GeSb<sub>2</sub>Te<sub>4</sub> (R3m), two-dimensional crystal, layer count 1
functional: rev-vdW-DF2
remark: doubtful
CBM depth below vacuum: 4.94 eV

PtHfSi<sub>2</sub> (Pmc2<sub>1</sub>), (010) surface, t<sub>film</sub> = 13.6 Å
functional: DFT-LDA
remark: doubtful: it includes the strain energy of another functional's geometry
surface energy γ: 2.93 J/m^2

MoW<sub>2</sub>Si<sub>5</sub>Ge (C2)
functional: DFT (PBEsol)
energy relative to the composition-weighted average of W<sub>2</sub>MoSi<sub>6</sub> and W<sub>2</sub>MoGe<sub>6</sub> in their C222 forms: 14.44 meV per atom

La<sub>2</sub>TeI<sub>2</sub> (R-3m)
functional: PET-OMat-S (machine-learned potential)
remark: doubtful: it includes the strain energy of another functional's geometry
ΔH<sub>f</sub>: -1.59 eV/atom

WP (I4<sub>1</sub>md), (100) surface, t<sub>film</sub> = 8.0 Å
functional: WC
workfunction: 4.92 eV

Hg<sub>2</sub>PBr (R3m), (11-20) surface, t<sub>film</sub> = 8.7 Å
functional: DFT (PBE)
ionization energy: 5.43 eV

ordered Ge<sub>1.5</sub>Si<sub>1.5</sub>N<sub>4</sub> (Cc), Al<sub>Ge</sub> defect (site 1 of 3), site fraction 1/6
functional: SevenNet-0+D3(BJ) (machine-learned potential)
substitutional energy: -1.32 eV

AlN, (10-10) surface, t<sub>film</sub> = 10.8 Å
functional: DFT-LDA
remark: doubtful: it includes the strain energy of another functional's geometry
surface energy γ: 2.38 J/m^2

wurtzite Si<sub>0.5</sub>Ge<sub>0.5</sub> (P6<sub>3</sub>mc), (11-20) surface, film thickness: 11.9 Å, termination: H
functional: r2SCAN meta-GGA
ionization energy: 4.60 eV

InP, (110) film, about 8 Å thick, with Sb for the outermost P
functional: DFT (PBEsol)
CBM depth below vacuum: 3.81 eV

CdHg3Te4 (P-43m)
functional: r2SCAN meta-GGA
highest Γ-point phonon frequency of the simulation cell: 140.7 1/cm
energy relative to the composition-weighted average of CdTe and HgTe in their F-43m forms: 4.174 meV per atom

PdPtGeSi (P2<sub>1</sub>/m), (010) surface, t<sub>film</sub> = 5.4 Å
functional: SevenNet-0 (machine-learned potential)
surface energy γ: 0.86 J/m^2

ordered W<sub>0.5</sub>Mo<sub>0.5</sub>Se<sub>2</sub> (C2/m), two-dimensional crystal, 2L
functional: PBE+D3(BJ)
ionization energy: 4.99 eV

NiCoFe<sub>2</sub> (P4/mmm), (110) surface, t<sub>film</sub> = 6.2 Å
functional: AM05
magnetic moment: 2.04 Bohr magnetons per atom

θ-CuAl<sub>2</sub> (I4/mcm), Pd<sub>Cu</sub> defect, site fraction 1/8
functional: AM05
N(E) within ~0.4 eV of E<sub>F</sub>: 0.355 states/eV per atom

Cs2TaCl6 (Fm-3m), (111)-oriented surface, 12.3 Å film
functional: PET-OMat-S (machine-learned potential)
surface energy γ: 0.05 J/m^2

rutile-type FeF<sub>2</sub>
functional: DFT (PBEsol)
highest spin moment of any atom: 3.487 μB
experiment: ordered moment 4 μB (for Fe, 23 K)

WTaS<sub>4</sub> (Cm), two-dimensional crystal, 2L
functional: PBE+D3(BJ)
workfunction: 5.82 eV

ordered WS<sub>1.5</sub>Se<sub>0.5</sub> (Pmn2<sub>1</sub>), two-dimensional crystal, layer count 1
functional: HSE03
remark: doubtful
ionization energy: 5.61 eV

Nb5C2N3 (P-6m2), B substituting for C, 1 in 8
functional: DFT (PBE)
N(E) within ~0.4 eV of E<sub>F</sub>: 0.455 states/eV per atom

IrTiSi<sub>2</sub> (Pmn2<sub>1</sub>), (100) surface, t<sub>film</sub> = 7.9 Å
functional: DFT (PBEsol)
remark: doubtful: it includes the strain energy of another functional's geometry
surface energy γ: 1.58 J/m^2

cubic ZrBaO<sub>3</sub>, V<sub>Zr</sub><sup>0</sup> defect, 40-site supercell
functional: DFT (PBE)
remark: doubtful: the moment doesn't fit the electron count, so bands are partly filled on this k-mesh
total spin magnetic moment of the cell: 3.333 μB
highest spin moment of any atom: 0.431 μB

ordered In<sub>0.5</sub>Ga<sub>0.5</sub>N (Pmn2<sub>1</sub>)
functional: DFT (PBE)
atomic volume: 13.8 Å³ per atom

SnF<sub>4</sub> (I4/mmm), two-dimensional crystal, 4L
functional: DFT-LDA
CBM depth below vacuum: 7.57 eV

BC<sub>2</sub>N (P222<sub>1</sub>), (110) surface, t<sub>film</sub> = 7.7 Å
functional: MS2
CBM depth below vacuum: 4.37 eV

PbSiGe2 (P3m1), (11-20) surface, 8.3 Å film
functional: DFT (PBEsol)
CBM depth below vacuum: 4.43 eV

MgCdCl4, neutral Cl vacancy (next to 1 Cd and 2 Mg) in a sheet, 24-atom cell
functional: HSE03
computed largest energy gap near the Fermi level: 3.203 eV
computed energy gap between occupied and unoccupied states: 1.157 eV
total spin magnetic moment of the cell: 1 μB
highest spin moment of any atom: 0.256 μB

ordered Ta<sub>1.5</sub>Nb<sub>0.5</sub>CrC<sub>3</sub> (Pmm2)
functional: DFT-LDA
remark: doubtful: it includes the strain energy of another functional's geometry
ΔH<sub>f</sub>: -0.37 eV/atom

PdPtSi<sub>2</sub> (P2<sub>1</sub>/m), Si<sub>i</sub><sup>0</sup> defect, 32-site supercell
functional: DFT (PBE)
N(E) within ~0.4 eV of E<sub>F</sub>: 0.305 states/eV per atom

VTaCdO<sub>6</sub> (Cm)
functional: SevenNet-0 (machine-learned potential)
atomic volume: 13.1 Å³ per atom

Ti<sub>2</sub>HfN<sub>3</sub> (Immm), (001) surface, t<sub>film</sub> = 13.9 Å
functional: RPBE
N(E) within ~0.2 eV of E<sub>F</sub>: 0.375 states/eV per atom

ordered Sr<sub>3.5</sub>Ca<sub>0.5</sub>InBi (Fmm2)
functional: r2SCAN meta-GGA
N(E) within ~0.4 eV of E<sub>F</sub>: 0.630 states/eV per atom
energy relative to the composition-weighted average of Ca<sub>4</sub>InBi and Sr<sub>4</sub>InBi in their P4mm forms: -12.95 meV per atom